Simulation summary

| Formula | Space group | Theory | Result | experiment |
|---|---|---|---|---|
| Ca3Ti2O7 | Imm2 | DFT (r2SCAN) | electronic dielectric constant 4.81; ionic permittivity 71.2; real part of the refractive index 2.19; birefringence 0.036; below-gap reflectance 0.140; electronic polarizability volume 19.3 Å³ per formula unit | Ca3Ti2O7 (Cmc21): refractive index = 2.22 (at 589 nm, in the basal plane) |
| BaSr3Mn4O12 | P-6m2 | hybrid DFT (HSE06) | electronic dielectric constant 5.35; real part of the refractive index 2.31; birefringence 0.304; below-gap reflectance 0.157; electronic polarizability volume 33.8 Å³ per formula unit | - |